Simulation summary

We ran r2SCAN shifted to the HSE06 gap on TlAg3Cl2F6 [C2/m] and found that its refractive index at 589 nm in a direction 35° from the a axis is 1.19, its n(589 nm) at 38° from c is 1.49 and its n_b(589 nm) is 1.90.

When Ni₄TiHf₂Sb₄ [I4̄2m, tetragonal] is calculated with r2SCAN shifted to the HSE06 gap, the refractive index at 589 nm (E ⊥ c) is 4.98 and the refractive index n in the crystallographic c direction at λ = 589 nm is 4.68.

When Cd₆Ba₁₁Sb₁₂ [C2/m, monoclinic] is calculated with r2SCAN+rVV10 shifted to the HSE06 gap, the index of refraction for 589 nm light polarized perpendicular to the bc-plane is 4.05, the n_b(589 nm) is 4.22 and the refractive index n in the crystallographic c direction at λ = 589 nm is 4.15.

When BiAg₂Rb₄Sb [Amm2, orthorhombic] is calculated with r2SCAN+rVV10 shifted to the HSE06 gap, the n_a(589 nm) is 3.77, the n_b(589 nm) is 3.11 and the refractive index n in the crystallographic c direction at λ = 589 nm is 4.11.

When C₇H₇NS₄W [P1̄, triclinic] is calculated with r2SCAN+rVV10 shifted to the HSE06 gap, the refractive index at 589 nm in a direction 47° from the b axis is 2.23, the refractive index at 589 nm in a direction 41° from the a axis is 2.40 and the n(589 nm) at 33° from c is 2.59.

When BaSbS₂F [P1̄, triclinic] is calculated with r2SCAN+rVV10 shifted to the HSE06 gap, the n(589 nm) at 20° from c is 2.38, the refractive index at 589 nm in a direction 3° from the b axis is 2.47 and the refractive index at 589 nm in a direction 16° from the a axis is 2.72.

We ran r2SCAN+U shifted to the HSE06 gap on Mn6O7F5 [P1] and found that its refractive index at 589 nm in a direction 30° from the a axis is 2.18, its refractive index at 589 nm in a direction 36° from the b axis is 2.46 and its n(589 nm) at 27° from c is 2.53.

When VTl₂F₅ [C2/c, monoclinic] is calculated with r2SCAN+U shifted to the HSE06 gap, the n(589 nm) at 17° from c is 1.77, the refractive index at 589 nm in a direction 15° from the a axis is 1.80 and the n_b(589 nm) is 1.83.

We ran r2SCAN+U+rVV10 shifted to the HSE06 gap on CoLiNaCl₄ [C2, monoclinic] and found that its n_b(589 nm) is 1.68, its refractive index at 589 nm in a direction 10° from the a axis is 1.71 and its n(589 nm) at 28° from c is 1.72.

We ran r2SCAN+rVV10 shifted to the HSE06 gap on C₈H₁₆MnN₆O₈ [P2₁/c, monoclinic] and found that its n(589 nm) at 6° from c is 1.45, its n_b(589 nm) is 1.68 and its refractive index at 589 nm nearly normal to the bc plane is 1.81.

We ran r2SCAN+rVV10 shifted to the HSE06 gap on C₆H₁₀N₈S₂ [C2/c, monoclinic] and found that its n(589 nm) at 36° from c is 1.58, its refractive index at 589 nm in a direction 38° from the a axis is 1.89 and its refractive index at 589 nm in a direction 5° from the b axis is 1.90.

When Bi2S3 [R-3m] is calculated with r2SCAN shifted to the HSE06 gap+SOC, the refractive index at 589 nm (E ⊥ c) is 5.10 and the refractive index n in the crystallographic c direction at λ = 589 nm is 4.32.

We ran r2SCAN+rVV10 shifted to the HSE06 gap on UAg₂Ca₂S₆ [C2/m, monoclinic] and found that its refractive index at 589 nm in a direction 26° from the a axis is 2.90, its n_b(589 nm) is 3.18 and its n(589 nm) at 12° from c is 3.67.

We ran r2SCAN shifted to the HSE06 gap on AgErS₂ [I4₁md, tetragonal] and found that its refractive index at 589 nm (E ⊥ c) is 2.76 and its refractive index n in the crystallographic c direction at λ = 589 nm is 2.65.

When AlK₃P₂ [P1̄, triclinic] is calculated with r2SCAN+rVV10 shifted to the HSE06 gap, the refractive index at 589 nm in a direction 34° from the b axis is 2.48, the refractive index at 589 nm in a direction 33° from the a axis is 2.60 and the n(589 nm) at 25° from c is 2.83.

When SnTi₃Y₄O₁₄ [R3̄m, rhombohedral] is calculated with r2SCAN shifted to the HSE06 gap, the refractive index at 589 nm (E ⊥ c) is 2.17 and the refractive index n in the crystallographic c direction at λ = 589 nm is 2.12.